Simulation summary

Ga4NiZn in C2/m by PET-OMat-S (machine-learned potential) => K0 71 GPa
ordered TiSi0.5Ge0.5 in P21/m by DFT (PBEsol) => cell length a 5.022 Å, length of lattice vector b 3.633 Å, c lattice constant 13.42 Å, crystal density 5.420 g/cm^3, mean NN distance 2.500 Å, β (conventional cell) 100.4 deg
NbS4Sb in P-6m2 by PBE+D3(BJ) => C33 45.76 GPa, C44 3.88 GPa
ordered NiGe0.5Si0.5 in P21/m by DFT (PBEsol) => V/N 12.5 Å3/atom
NiPtSi2Ti2 in Pmn21 by PET-OMat-S (machine-learned potential) => formation energy from the elements -0.91 eV/atom
AlCoPtTi in Pmmm by DFT (PBEsol) => K0 201 GPa
2H-tin(IV) sulfide in P-3m1, aluminum replacing tin, -1.6% biaxial strain in the (0001) plane, 1/18 doping by PBE+D3(BJ) => cell length a 3.609 Å, c lattice constant 5.822 Å, avg. dopant–NN distance (6 neighbors) 2.451 Å, change in average atomic volume -1.109 %
InLa2Ni2 (100) surface in P4/mbm, 7.5 Å thick layer by PET-OMat-S (machine-learned potential) => surface formation energy 0.95 J/m^2
ordered GaAs0.2Sb0.8 in Cm by PET-OMat-S (machine-learned potential) (remark: without LO-TO splitting) => highest Γ-point phonon frequency 231 1/cm
N3Ta2V (10-11) surface in P-62m, 4.8 Å thick layer by DFT (PBEsol) => ionization potential (IP) 4.05 eV
FeMoSi2 in P21 by PET-OMat-S (machine-learned potential) (remark: without LO-TO splitting) => highest Γ-point phonon frequency 439 1/cm
N3NbTa2 (010) surface in Amm2, 8.8 Å thick layer by MACE-MPA-0 (machine-learned potential) => surface formation energy 2.58 J/m^2